DFT results

otherwise H-covered InN(0001), reaction NH3(g) + C2H5* → NH2* + C2H6(g) (exchange with a surface group; the molecule's H atom bonds to the surface group's C atom, and the rest of the molecule stays on the surface) at a surface In atom, H on three top atoms in four, a neighbouring In bears H, 1.30 nm² cell by ωB97M-V//r2SCAN+rVV10 (remark: not checked against measurements) -> barrier height referenced to the adsorbed state 1.66 eV, transition state energy with respect to the isolated reactants 0.01 eV, E_b,rev referenced to the adsorbed products 0.64 eV
hydroxylated α-Al2O3(0001), with 15.3 bridging OH per nm², Al atom (in CH3Al; bonded to C, and to 3 O of the surface) of the adsorbed product of the step O-H* + O-AlMe2* → (O)2AlMe* + CH4 (earlier: AlMe3 monomer binds at O-H and loses Me as CH4), coverage 0.73 per nm² by r2SCAN ΔSCF on r2SCAN+rVV10 geometries (remark: not checked against measurements; the product may have lower forms) -> initial-state contribution to the Al 2p3/2 core-level binding-energy shift relative to Al bonded to 3 C in gaseous AlMe3 -1.20 eV